Simulation summary

Calculations on NbRu2Al (space group P4/mmm) with SevenNet-0 (machine-learned potential) yield a formation energy of -0.5 eV per atom.
Calculations on MgAg<sub>2</sub>Sc (space group Fm-3m) with DFT-PBEsol yield a formation energy of -0.3 eV per atom.
Calculations on VWC<sub>2</sub> (space group P-6m2) with DFT-r2SCAN yield a formation energy of -0.3 eV per atom.
With rSCAN, we obtain for ordered In<sub>0.5</sub>Al<sub>0.5</sub>P (space group P3m1) a formation energy of -0.5 eV per atom.
Calculations on W<sub>2</sub>TaTi (space group P4mm) with DFT-r2SCAN yield a formation energy of 0.0 eV per atom.
With PET-MAD-S 1.6 (machine-learned potential), we obtain for ZrTi3N4 (space group P4/mmm) a formation energy of -1.9 eV per atom.
Calculations on WGeV (space group I4mm) with DFT-PBEsol yield a formation energy of -0.1 eV per atom.
Calculations on RuTiCN (space group P3m1) with PET-OMat-S (machine-learned potential) yield a formation energy of -0.2 eV per atom.